Calculations on a defect pair of substitutional phosphorus on the silicon site and substitutional oxygen on the nitrogen site in β-trisilicon tetranitride (charge -1, spin 1/2, on the N site with 3 Si at a mean 1.73 Å, about C1 symmetry, nucleus: Si with 4 N at 1.73 to 1.75 Å, 2.88 Å from the atom with the most spin) with DFT-HSE06 (remark: this charge is never the stable one) yield a net unpaired spin inside the atomic Voronoi polyhedron of 0.016 electrons, a s-projected spin magnetization within the atom's PAW sphere of 0.003 electrons, a p-orbital spin population in the atom's PAW sphere of 0.005 electrons and a d-orbital spin population in the atom's PAW sphere of 0.003 electrons.

With LAK with a full core hole on r2SCAN geometries, we obtain for an O atom (neighbours Ga at 1.78 Å (which has 4 O), Ga at 1.78 Å (4 O); 3.63 Å from the defect) at an O vacancy (charge 0; the missing O was bonded to 3 Ga; nearest metals Ga at 1.3 Å, Ga at 1.7 Å, Ga at 2.4 Å, Ga at 3.3 Å and Ga at 3.7 Å) in amorphous Ga<sub>2</sub>O<sub>3</sub> (remark: such values missed their lab check; a learned potential made the glass) an O K-edge XANES onset shift (same atom, with defect minus without) of -1.17 eV and a change in oxygen K-edge X-ray absorption centroid energy from that of the same atom without the defect of -0.15 eV.

Calculations on CH<sub>2</sub> adsorbed on C49 TiSi<sub>2</sub>(021) with Si termination (a < c < b setting) with optB88-vdW//rev-vdW-DF2 (remark: the same calculation in rev-vdW-DF2 missed its lab check) yield a formation energy with CH<sub>4</sub>(g) and H<sub>2</sub>(g) as reference states of 0.57 eV.

With harmonic transition-state theory on rev-vdW-DF2, we obtain for the reaction Mo(CH2CHCH2)Cp(CO)2* + O* → Mo(CH2CHCH2)Cp(CO)* + CO2* on Mo(110) (remark: this method missed its lab check on barriers) a log10 of the forward rate constant in s⁻¹ at 200 °C, per site at unit coverages of -6.7, a log10 of the forward rate constant in s⁻¹ at 300 °C, per site at unit coverages of -3.2, a log10 of the forward rate constant in s⁻¹ at 400 °C, per site at unit coverages of -0.7 and a log10 of the reverse reaction rate per site in s⁻¹ at unit coverages and 300 °C of 9.5.